Simulation summary

[DFT (PBEsol)] Si2CN4 (space group Pc), substitutional Mg impurity at the Si site (MgSi), 1/8 substitution (remark: doubtful: it relaxed to a cell whose proportions differ from the given one's by over 8%): substitution energy = 4.49 eV
[r2SCAN meta-GGA] spinel Sc2ZnO4, substitutional In impurity at the Zn site (InZn), 1/4 substitution: substitution energy = 1.52 eV